Computed values

formula & system & functional & remark & result \\
\hline
hydroxylated rutile SnO$_2$(110) at terminal and bridging OH coverages of 4.7 and 4.7 per nm² & reaction O-H* + Sn(NMe2)4 → O-Sn(NMe2)3* + HNMe2 (first ligand exchange), 1.29 nm² slab cell & r2SCAN+rVV10 & sensitive to the slab's thickness & ΔE$_{ZPE}$ of the intrinsic activation barrier (adsorbed state → TS) -0.02 eV; ZPE correction to the transition state energy, referenced to the separated reactants 0.02 eV; zero-point vibrational energy (ZPVE) correction to the adsorption energy of the reactant before it reacts 0.04 eV \\
uncovered monoclinic HfO$_2$($\bar{1}$11) & reaction ZrCl4 → ZrCl3* + Cl* (dissociative adsorption), 1.31 nm² slab cell & r2SCAN+rVV10 & - & ΔE$_{ZPE}$ of the intrinsic activation barrier (adsorbed state → TS) -0.01 eV; ZPE correction to the transition state energy, referenced to the separated reactants 0.04 eV; zero-point vibrational energy (ZPVE) correction to the adsorption energy of the reactant before it reacts 0.04 eV; ZPE(product) − ZPE(separated reactants) 0.04 eV \\
amorphous SiO$_2$ with an OH coverage of 4.1 nm⁻² & etch step (*O)2SiF(OH) + HF(g) → (*O)2SiF2 + H2O(g) (HF replacing OH), four-coordinate silicon site, initial bond distances 1.59 Å to fluorine and 1.59, 1.61 and 1.63 Å to oxygen, 1.45 nm² cell & r2SCAN+rVV10 & one patch of a glass that a learned potential made; one site of one small amorphous model; the reference surface relaxed to a lower form; the surface is metastable, as it has a lower form & change in zero-point energy from the adsorbed state to the transition state -0.07 eV; ZPE correction to the transition-state energy (vs. separated reactants) 0.01 eV; ΔZPE_ads (before reaction) 0.07 eV; zero-point correction to ΔE$_r$, non-interacting reactants to non-interacting products 0.01 eV \\
Si(110), with one H on each top Si atom & etch step (*Si)(*SiH)2SiF + HF(g) → (*Si)(*SiH)SiF2 + *SiH2 (HF breaking the Si-Si chain bond), 1.25 nm² cell & r2SCAN+rVV10 & - & vibrational zero-point correction to ΔE‡ with respect to the pre-reaction adsorption complex -0.14 eV; zero-point energy correction to the TS energy with respect to the isolated reactants -0.07 eV; zero-point vibrational energy (ZPVE) correction to the pre-reaction adsorption energy 0.06 eV; ZPE correction to ΔE$_{rxn}$ (product relative to separated reactants) 0.04 eV \\
Ge(100)-(2×1) with each dimer carrying OH on one atom and H on the other, OH always on the same side of the row & reaction O-H* + SiH2(NEt2)2 → O-SiH2(NEt2)* + HNEt2 (first ligand exchange), 1.28 nm² slab cell & r2SCAN+rVV10 & crowded by its periodic images & ΔE$_{ZPE}$ of the intrinsic activation barrier (adsorbed state → TS) 0.01 eV; ZPE correction to the transition state energy, referenced to the separated reactants 0.04 eV \\
otherwise bare Si(001)-2×1 with one C atom in the nearest like top site that isn't bonded to the site & reaction SiH2Cl* → SiHCl* + H* (decomposition of an adsorbed fragment; the group's H moves to a surface Si atom that is three or more bonds from its site, and its Si atom bonds to a surface C atom that is two bonds from its site) at the two atoms of one dimer (Si-SiH2Cl and Si-Cl), 2.36 nm² slab cell & r2SCAN+rVV10 & the reference surface relaxed to a lower form & change in activation barrier due to zero-point energy -0.08 eV; ZPE correction to the reaction energy 0.01 eV \\
α-Al$_2$O$_3$(0001), hydroxylated, 15.3 bridging OH groups/nm² & reaction O-H* + Si(nPr)Cl3 → O-Si(nPr)Cl2* + HCl (first ligand exchange), 1.37 nm² slab cell & r2SCAN+rVV10 & - & ΔE$_{ZPE}$ of the intrinsic activation barrier (adsorbed state → TS) -0.01 eV; ZPE correction to the transition state energy, referenced to the separated reactants -0.01 eV; zero-point vibrational energy (ZPVE) correction to the adsorption energy of the reactant before it reacts 0.01 eV; change in the reaction energy on including ZPE, for separated reactants going to separated products -0.14 eV \\
Nb(110) with 0.8×10¹⁴ cm⁻² Cl adsorbed on the terrace & etch step *NbOCl + *Cl → NbOCl2(g) (the Nb is an adatom, and takes Cl from the terrace), lateral cell area of 1.23 nm² & r2SCAN+rVV10 & the saddle may be that of another motion & change in zero-point energy from initial state to transition state -0.01 eV \\
amorphous InGaZnO$_4$ with 6.9 OH/nm² & reaction O-Ti(OiPr)3* + H2O → O-Ti(OH)(OiPr)2* + iPrOH (co-reactant's ligand exchange; following O-H* + Ti(OiPr)4 → O-Ti(OiPr)3* + iPrOH; the grafted Ti is bonded to one O and one OH of the surface), 1.16 nm² slab cell & r2SCAN+rVV10 & one patch of a glass that a learned potential made & ΔE$_{ZPE}$ of the intrinsic activation barrier (adsorbed state → TS) -0.11 eV; ZPE correction to the transition state energy, referenced to the separated reactants 0.00 eV; zero-point vibrational energy (ZPVE) correction to the adsorption energy of the reactant before it reacts 0.11 eV; change in the reaction energy on including ZPE, for separated reactants going to separated products 0.05 eV \\
otherwise clean GaAs(111)A-2×2 & reaction H* + H* → H2(g) (recombinative desorption) at two bonded surface atoms (Ga-H and As-H), 1.66 nm² slab cell & r2SCAN+rVV10 & - & change in activation barrier due to zero-point energy -0.09 eV; ΔZPE of reaction (to separated products) -0.12 eV \\
Si$_{0.5}$Ge$_{0.5}$(100)-(2×1) with its dimer atoms each bearing one H & etch step (*Si)GeF3 + HF(g) → *SiH + GeF4(g) (HF breaking the last Ge-Si back bond; once the site has reacted with 2 HF), site with one Ge atom initially bonded to three F (1.72, 1.74, 1.74 Å) and one Si (2.39 Å), 1.22 nm² surface cell & r2SCAN+rVV10 & one random arrangement of the alloy & change in zero-point energy from the adsorbed state to the transition state -0.16 eV; ZPE correction to the transition-state energy (vs. separated reactants) -0.08 eV; ΔZPE_ads (before reaction) 0.08 eV; zero-point correction to ΔE$_r$, non-interacting reactants to non-interacting products 0.01 eV \\
bare ($\bar{1}$11)-oriented monoclinic ZrO$_2$ surface & etch step PF3(g) → F (on 1 Zr) + PF2 (on 1 O and 2 Zr) (PF3 breaking its P-F bond), periodic slab with a lateral area of 1.33 nm² & r2SCAN+rVV10 & the path starts from an adduct; the saddle covers only a later part of the step & vibrational zero-point correction to ΔE‡ with respect to the pre-reaction adsorption complex -0.01 eV \\
clean Si(001)-2×1 with one Sb atom at the nearest top-layer site of the same type, not bonded to the site & reaction AsH3(g) → AsH2* + H* (dissociative adsorption) at the two atoms of one dimer (bare Si and bare Si), 2.36 nm² slab cell & r2SCAN+rVV10 & - & ΔE$_{ZPE}$ of the intrinsic activation barrier (adsorbed state → TS) -0.08 eV; ZPE correction to the transition state energy, referenced to the separated reactants -0.01 eV; zero-point vibrational energy (ZPVE) correction to the adsorption energy of the reactant before it reacts 0.07 eV; ZPE(product) − ZPE(separated reactants) 0.06 eV \\
MgCl$_2$(10$\bar{1}$4) surface & ligand transfer Cl* + Hhfac → hfac* + HCl, which hands hfac to a top Mg atom (originally bonded to 5 Cl), lateral cell area of 1.56 nm² & r2SCAN+rVV10 & the saddle may be that of another motion & change in zero-point energy from the adsorbed state to the transition state -0.11 eV; ZPE correction to the transition-state energy (vs. separated reactants) -0.11 eV \\
ZnF$_2$(110) surface & ligand transfer F* + SiHCl(CH3)2 → Cl* + SiHF(CH3)2, which hands Cl to a top Zn atom (originally bonded to 5 F), lateral cell area of 1.65 nm² & r2SCAN+rVV10 & - & change in zero-point energy from the adsorbed state to the transition state -0.01 eV; ZPE correction to the transition-state energy (vs. separated reactants) 0.02 eV; ΔZPE_ads (before reaction) 0.03 eV; zero-point correction to ΔE$_r$, non-interacting reactants to non-interacting products 0.00 eV \\
hydroxylated wurtzite ZnO(0001), with 5.6 bridging OH per nm² & reaction O-H* + SnMe4 → O-SnMe3* + CH4 (first ligand exchange), 1.08 nm² cell & r2SCAN+rVV10 & the polar slab has an unscreened field & ΔE$_{ZPE}$ of the intrinsic activation barrier (adsorbed state → TS) -0.02 eV; ZPE correction to the transition state energy, referenced to the separated reactants -0.02 eV; zero-point vibrational energy (ZPVE) correction to the adsorption energy of the reactant before it reacts 0.00 eV; change in the reaction energy on including ZPE, for separated reactants going to separated products -0.04 eV \\
Au(111) with 7.7×10¹⁴ cm⁻² F adsorbed on the terrace & etch step *AuF2 + *F → AuF3(g) (the Au is an adatom, and takes F from the terrace), lateral cell area of 1.16 nm² & r2SCAN+rVV10 & a structure isn't fully relaxed & change in zero-point energy from initial state to transition state 0.00 eV \\
clean NiAl(110) surface & etch step HF(g) → F (on 1 Al) + H (on 1 Al and 2 Ni) (HF breaking its H-F bond), lateral cell area of 0.92 nm² & r2SCAN+rVV10 & - & change in zero-point energy from the adsorbed state to the transition state -0.14 eV; ZPE correction to the transition-state energy (vs. separated reactants) -0.11 eV; ΔZPE_ads (before reaction) 0.03 eV; ZPVE correction to ΔE$_{rxn}$ (product relative to separated reactants) -0.04 eV \\
β-Si3N4(0001) with 6.0 NH2 and 6.0 NH per nm² & reaction N-H* + MoCl5 → N-MoCl4* + HCl (first ligand exchange), 1.50 nm² cell & r2SCAN+rVV10 & - & ΔE$_{ZPE}$ of the intrinsic activation barrier (adsorbed state → TS) -0.05 eV; ZPE correction to the transition state energy, referenced to the separated reactants 0.00 eV; zero-point vibrational energy (ZPVE) correction to the adsorption energy of the reactant before it reacts 0.04 eV \\
clean (110)-oriented InP surface & reaction N (adatom) + P (top layer) → N (top layer) + P (adatom) (an adatom's exchange into the top layer), 1.47 nm² slab cell & r2SCAN+rVV10 & its electronic state is in doubt & zero-point correction to the activation barrier (from an intermediate) -0.04 eV \\
AlN(10$\bar{1}$0) with every surface Al capped by one NH$_2$ and every surface N by one H & reaction N-AlMe(OiPr)* + N → N-Al(OiPr)(CH2)* + NH (hydrogen abstraction by a radical; following N-H* + AlMe2(OiPr) → N-AlMe(OiPr)* + CH4; the grafted Al is bonded to one N and one NH2 of the surface), periodic cell with a 0.93 nm² cross section & r2SCAN+rVV10 & - & ΔZPE‡ relative to the adsorbed pre-reaction complex -0.17 eV; ZPE correction to the TS energy (relative to separated reactants) -0.15 eV; reaction zero-point energy change ΔZPE (infinitely separated reactants to infinitely separated products) -0.15 eV \\
clean InAs(110) & reaction Al(CH3)3(g) → Al(CH3)2* + CH3* (dissociative adsorption; Al(CH3)2 goes to the As atom and CH3 to the In atom) at two bonded surface atoms (bare In and bare As), 1.57 nm² cell & r2SCAN+rVV10 & - & ΔE$_{ZPE}$ of the intrinsic activation barrier (adsorbed state → TS) -0.01 eV; ZPE correction to the transition state energy, referenced to the separated reactants 0.05 eV; zero-point vibrational energy (ZPVE) correction to the adsorption energy of the reactant before it reacts 0.06 eV; ZPE(product) − ZPE(separated reactants) 0.05 eV \\
H-covered GaN(0001) & reaction H* + H* → H2(g) (recombinative desorption) at two neighbouring top atoms (B-H and Ga-H), H on three top atoms in four, 1.05 nm² cell & r2SCAN+rVV10 & - & change in activation barrier due to zero-point energy -0.12 eV; ΔZPE of reaction (to separated products) -0.20 eV \\
α-AlF$_3$(01$\bar{1}$2) with one extra AlF$_3$ formula unit & ligand transfer F* + AlCl2(CH3) → Cl* + AlFCl(CH3), which hands Cl to the added Al atom (originally bonded to 5 F), lateral cell area of 1.92 nm² & r2SCAN+rVV10 & - & change in zero-point energy from the adsorbed state to the transition state -0.02 eV; ZPE correction to the transition-state energy (vs. separated reactants) 0.04 eV; ΔZPE_ads (before reaction) 0.06 eV; zero-point correction to ΔE$_r$, non-interacting reactants to non-interacting products -0.01 eV \\